First-principles data

At the HSE06 on r2SCAN+rVV10 geometries level, antipolar orthorhombic (Pbca) ZrO2 with Pb on 6.25% of the cation sites and compensating vacancies on 3.12% of the O sites (stress-free, one quasi-random Zr30Pb2O62 cell) (remark: not checked against measurements) shows an energy relative to the polar orthorhombic Pca2_1 phase of -6.9 meV per formula unit.
At the r2SCAN+rVV10 level, Pbca Hf0.5Zr0.5O2 doped with 6.25% Si on the cation sublattice plus 3.12% uncompensated vacancies on the O sublattice (zero external stress, random alloy modelled by one Hf15Zr15Si2O62 SQS) (remark: not checked against measurements; the polar phase is strongly distorted) shows an energy relative to the polar orthorhombic Pca2_1 phase of 28.2 meV per formula unit.